Calculations on In2GaAlP4 (Cm) with PBE yield a ΔHf of -0.37 eV/atom.